Computed values

K₂TaNbO₆ (Cm, monoclinic), -1% [001] uniaxial strain by optB88-vdW (remark: doubtful) => orientationally averaged effective hole mass (harmonic average) 1.535 m_0
F (Pbca, orthorhombic) by HSE06+D3(BJ) => orientationally averaged effective hole mass (harmonic average) 7.092 m_0
MnFe₂PtNi₂ (P4mm, tetragonal), +2% (001) biaxial strain by DFT (PBEsol) (remark: doubtful) => magnetization M 0.00 μ_B/atom
ZrNb₃CrN₅ (Imm2, orthorhombic) by HSE06 hybrid DFT => max. atomic spin moment ms 2.788 Bohr magnetons